[DFT (PBEsol)] MnRuBi₄ [P2/m, monoclinic] (remark: not the ground state): mean distance from the Bi site to its 4 nearest neighbours = 2.818 Å